Simulation summary

| formula | case | theory | remark | result |
|---|---|---|---|---|
| the reaction Si2H6* → SiH3SiH2* + H* on Mo(110) precovered with 7.1 F per nm² | 1.12 nm² cell | optB88-vdW//rev-vdW-DF2 | the same calculation in rev-vdW-DF2 missed its lab check on clean surfaces' barriers; the layer rearranges into a higher form than its reference, and a lower one may exist; an adsorbate has partly split; the barrier may be far too high, as the path may not begin at the reactant's lowest pose | transition-state energy relative to the separately adsorbed products 1.42 eV |
| the reaction NH3* → NH2* + H* on Al-terminated RuAl(100) | - | RPBE//rev-vdW-DF2 | - | reaction barrier measured from the adsorbed reactant 1.11 eV; transition-state level on the energy profile, with the gas-phase reactant as zero 0.54 eV |